{"compound": "monoclinic Ga₃In₃Sc₂N₈", "space_group": "Cm, No. 8", "system": "neutral vacant indium site (Va_In) (site 2 of 3), 32-atom simulation cell, with respect to the elemental phases", "method": "DFT (PBEsol)", "formation energy [eV]": 6.23}
{"compound": "tetragonal InCo₂Nb₂(101) surface", "space_group": "P4/mbm, No. 127", "system": "7.0 Å thick film", "method": "r2SCAN meta-GGA", "density of states within about 0.2 eV of the Fermi level [states/eV per atom]": 0.902}
{"compound": "tetragonal Pd₄RhY₅", "space_group": "P4/mmm, No. 123", "method": "HSE06 hybrid DFT", "calculated band gap [eV]": 0.00}
{"compound": "tetragonal Ga₃BP₄", "space_group": "P4̄m2, No. 115", "method": "mTASK", "calculated widest gap near the Fermi level [eV]": 1.433, "calculated gap between filled and empty levels [eV]": 1.433}
{"compound": "orthorhombic FeV₁₁", "space_group": "Immm, No. 71", "method": "HSE06 hybrid DFT", "remark": "doubtful: it includes the strain energy of another functional's geometry", "formation energy [eV per atom]": 0.04}
{"compound": "Ba3AlO5", "space_group": "I4/mcm", "system": "Y substituting for Ba (10-fold site), 1 in 24", "method": "DFT (PBEsol)", "density of states within about 0.4 eV of the Fermi level [states/eV per atom]": 0.785}
{"compound": "tetragonal InPt₂U₂", "space_group": "P4/mbm, No. 127", "method": "DFT-LDA", "remark": "not the ground state", "density of states within about 0.4 eV of the Fermi level [states/eV per atom]": 2.559, "spin polarisation near the Fermi level [%]": 61.76, "largest spin moment on one atom [μB]": 1.435}
{"compound": "NiAs-type AlP(112̄0) surface", "space_group": "P6₃/mmc, No. 194", "system": "7.2 Å thick film", "method": "HSE06 hybrid DFT", "electron affinity [eV]": 5.93}
{"compound": "BaZrF6", "space_group": "Cmme", "system": "(110) surface, 6.3 Å film", "method": "DFT (PBEsol)", "electron affinity [eV]": 1.67}
{"compound": "rhombohedral AlZn₂Ca₄(0001) surface", "space_group": "R3̄m, No. 166", "system": "8.4 Å thick film", "method": "DFT (PBEsol)", "work function [eV]": 2.56}
{"compound": "rhombohedral ZnAu₄", "space_group": "R3̄m, No. 166", "method": "r2SCAN+SOC", "calculated band gap [eV]": 0.00}
{"compound": "tetragonal Pd₈Mo(110) surface", "space_group": "I4/mmm, No. 139", "system": "11.6 Å thick film", "method": "DFT (PBEsol)", "calculated band gap [eV]": 0.00}
{"compound": "tetragonal B₃N₂P(100) surface", "space_group": "I4̄m2, No. 119", "system": "8.3 Å thick film", "method": "PBEsol+D3(BJ)", "electron affinity [eV]": 4.59}
{"compound": "tetragonal SnAlPt₅", "space_group": "P4/mmm, No. 123", "system": "neutral platinum antisite on the tin site (Pt_Sn), 28-atom simulation cell, with respect to the elemental phases", "method": "PET-OMat-S (machine-learned potential)", "formation energy [eV]": 1.50}
{"compound": "tetragonal CdMgTe₂", "space_group": "I4̄2d, No. 122", "method": "HSE06 hybrid DFT", "volume [Å³ per atom]": 34.5}
{"compound": "alpha-SrSiO3", "space_group": "C2/c", "system": "Br substituting for O (site 4 of 5), 1 in 18", "method": "r2SCAN meta-GGA", "net spin moment of the cell [μB]": 1, "largest spin moment on one atom [μB]": 0.124}